DFT results

P63mc ZnO containing 2.6×10²¹ cm⁻³ of P_Zn substitutional defects (6.25% of Zn sites), periodic array of neutral dopants, at the undoped r2SCAN lattice, site symmetry m; DFT (r2SCAN) (remark: not checked against measurements); mean P nearest-neighbour bond length 2.038 Å; smallest first-neighbour distance around phosphorus 1.604 Å; longest P nearest-neighbor bond length 3.285 Å; shift of P away from its nominal lattice site 0.19 Å; mean NN distance d_NN of the replaced atom (undoped host) 1.973 Å; direction-averaged linear strain of the lattice at zero stress -0.028 %